Simulation summary

Crystal; Space group; Case; experimental value; Functional; Remark; Result
Pt₄Ni₆LiAu; I4/mmm; same cell size and shape as Pt₄Pd₆LiAu; -; PBEsol; -; "average DOS within approximately ±0.4 eV of the Fermi level 1.447 states/eV per atom; spin polarisation in the vicinity of the Fermi level -49.67 %; largest on-site spin moment 0.793 μ_B"
Zr₅MoN₆; P3̄m1; -; -; r²SCAN+rVV10; -; average DOS within approximately ±0.4 eV of the Fermi level 0.428 states/eV per atom
GaAl₅P₅Sb; P3m1; -; -; PBEsol; -; "average DOS within approximately ±0.4 eV of the Fermi level 0.063 states/eV per atom; Hill shear modulus 39.50 GPa; E_VRH 101.3 GPa; elastic stiffness constant C11 133.6 GPa; elastic stiffness constant C12 51.31 GPa; elastic stiffness constant C13 43.20 GPa"
L12-ordered Ni₃Co; -; -; Ni3Co (Fm-3m): ordered moment 1.9 μB (for Co, neutron diffraction); HSE06; -; "average DOS within approximately ±0.4 eV of the Fermi level 0.374 states/eV per atom; spin polarisation in the vicinity of the Fermi level -42.00 %; largest on-site spin moment 2.159 μ_B"
LaLuAg₂Cu₂Zn₆; Imm2; -; -; r2SCAN; -; "average DOS within approximately ±0.4 eV of the Fermi level 0.446 states/eV per atom; highest Γ-point phonon frequency of the simulation cell 234.1 cm⁻¹; mixing energy relative to LaAgCuZn₃ and LuAgCuZn₃ in the P6̄m2 structure 8.382 meV/atom"
Ti₃NbRu; R3m; -; -; MS0; -; "average DOS within approximately ±0.4 eV of the Fermi level 1.038 states/eV per atom; mixing energy relative to Ti₄Ru and Nb₄Ru in the R3̄m structure -2.990 meV/atom"
Zr3Co6Al2In; Immm; -; -; HSE06; -; "average DOS within approximately ±0.4 eV of the Fermi level 0.399 states/eV per atom; spin polarisation in the vicinity of the Fermi level -30.72 %; largest on-site spin moment 1.848 μ_B"
ordered Hf₀.₅Zr₀.₅Ta₀.₅Nb₀.₅Ge; C2/c; -; -; r2SCAN; -; "average DOS within approximately ±0.4 eV of the Fermi level 0.465 states/eV per atom; highest Γ-point phonon frequency of the simulation cell 276.3 cm⁻¹; mixing energy relative to Zr₂TaNbGe₂ and Hf₂TaNbGe₂ in the Immm structure 1.010 meV/atom"
PbSi₆C₂Ge₅; R3m; -; -; r²SCAN+rVV10; -; average DOS within approximately ±0.4 eV of the Fermi level 0.069 states/eV per atom
Nb₃WO₈; Pm3̄m; +1.6% axial strain in the [111] direction; -; PBEsol; -; "average DOS within approximately ±0.4 eV of the Fermi level 1.040 states/eV per atom; elastic strain energy 0.866 meV/atom; uniaxial stress (+ tensile, − compressive) 2.266 GPa"
rhombohedral Sb; -; -; -; PBEsol; doubtful; average DOS within approximately ±0.4 eV of the Fermi level 0.227 states/eV per atom
WZrC₂; P6̄; same cell size and shape as WTiC₂; -; HSE06; -; average DOS within approximately ±0.4 eV of the Fermi level 0.351 states/eV per atom